- wurtzite GaN (space group P6₃mc, #186), Fe atom occupying a Ga lattice site complexed with a P atom occupying a N lattice site, charge -1, spin 2, about Cs symmetry, nucleus: Ga with 4 N at 1.90 to 1.96 Å, 3.22 Å from the atom with the most spin, mean of 2 alike: HSE06 ⁶⁹Ga quadrupole coupling constant -12.9 MHz, asymmetry of the EFG tensor 0.42, Voronoi atomic spin population ρ 0.007 electrons, spin-up minus spin-down s occupation in the atom's PAW sphere 0.002 electrons, local p-channel spin population (PAW-sphere projection) 0.003 electrons, integrated d spin density inside the atomic PAW sphere 0.003 electrons